When an Au dopant on a Si site (Au(Si)) (site 2 of 5) in 15R-silicon carbide (on 1 of 20 sublattice sites) is calculated with DFT-r2SCAN, the a-axis lattice constant is 3.093 Å, the c-axis lattice parameter is 38.22 Å, the doped-site bond distance d_avg, averaged over the 4 nearest neighbours is 2.130 Å and the lattice volume change on a per-atom basis is 2.154 %.

When a W dopant on a Hf site (W(Hf)) in OII-hafnium oxide (on 1 of 8 sublattice sites) is calculated with PBEsol+SOC, the net spin magnetic moment per cell is 1.965 Bohr magnetons, the largest local magnetic moment (spin contribution) is 1.358 Bohr magnetons and the maximum magnitude of the site-projected orbital moment is 0.212 Bohr magnetons.

When a neutral native Y interstitial (Yᵢ) in rhombohedral YHBrI [R3m, no. 160] (28-site supercell) is calculated with DFT (LDA) (remark: doubtful), the net spin magnetic moment per cell is 0.462 Bohr magnetons and the largest local magnetic moment (spin contribution) is 0.079 Bohr magnetons.

When a neutral La interstitial in SrLaIr [P3m1] (27-atom cell) is calculated with DFT-HSE06, the density of states within about 0.4 eV of the Fermi energy is 0.524 states/eV per atom.

We ran BEEF-vdW on the (100) surface of tetragonal Be₄B (tetraberyllium boride) [P4/nmm, no. 129] (d_slab = 5.0 Å) and found that its surface energy γ is 2.27 J m⁻².

We ran DFT-PBEsol on a 2D sheet of monoclinic IrCo₃Te₈ [C2/m, no. 12] (1 ML) (remark: doubtful: it includes the strain energy of another functional's geometry) and found that its E_f is 0.00 eV/atom.

We ran DFT-r2SCAN on a neutral Pd antisite on the vanadium site (Pd(V)) (next to 8 Pd and 4 V) in monoclinic V₅Pd₇ [C2/m, no. 12] (36-site supercell) (remark: doubtful) and found that its density of states within about 0.4 eV of the Fermi energy is 0.829 states/eV per atom, its spin polarization ratio near the Fermi energy is 10.28 %, its net spin magnetic moment per cell is 7.434 Bohr magnetons and its largest local magnetic moment (spin contribution) is 1.619 Bohr magnetons.

When orthorhombic Nb₆Zr₂VCr₃ [Cmmm, no. 65] is calculated with DFT-PBEsol, the volume is 16.2 A^3/atom.